{"formula": "cubic PbBr2", "sg": "Fm-3m", "xc": "HSEsol", "energy of formation [eV per atom]": -0.95, "measured": "PbBr2 (Pnma): formation enthalpy -277.4 kJ/mol, or -0.9584 eV/atom (298 K)"}
{"formula": "tetragonal SrMnP", "sg": "P4/nmm", "xc": "r²SCAN+rVV10", "energy of formation [eV per atom]": -0.90}
{"formula": "orthorhombic LaF3", "sg": "Pmmn", "xc": "r2SCAN", "energy of formation [eV per atom]": -4.41, "measured": "LaF3 (P-3c1): formation enthalpy -421 kcal/mol (298 K)"}
{"formula": "rhombohedral Ca4FeO5", "sg": "R-3m", "xc": "r²SCAN+U", "energy of formation [eV per atom]": -2.90}
{"formula": "Co2NiPdN", "sg": "P4/mmm", "xc": "PBE", "energy of formation [eV per atom]": 0.03}
{"formula": "tetragonal TiFeSb", "sg": "P4/nmm", "xc": "r²SCAN+rVV10", "energy of formation [eV per atom]": -0.34}
{"formula": "orthorhombic CaHfO3", "sg": "Pnma", "xc": "PBE", "energy of formation [eV per atom]": -3.34, "measured": "formation enthalpy -425.1 kcal/mol (298 K)"}
{"formula": "cubic TiF2", "sg": "Fm-3m", "xc": "r²SCAN+U", "energy of formation [eV per atom]": -3.37}
{"formula": "cubic Cs2NaRuF6", "sg": "Fm-3m", "xc": "r2SCAN", "energy of formation [eV per atom]": -2.65}
{"formula": "tetragonal Fe3Co", "sg": "P4/mmm", "xc": "r2SCAN", "energy of formation [eV per atom]": -0.13}
{"formula": "wurtzite LiBr", "xc": "r²SCAN+rVV10", "energy of formation [eV per atom]": -1.72, "measured": "LiBr (NaCl type, Fm-3m): formation enthalpy -83.9 kcal/mol (298 K)"}
{"formula": "tetragonal Np2Se4S", "sg": "P42/nmc", "xc": "r²SCAN+rVV10", "energy of formation [eV per atom]": -1.47}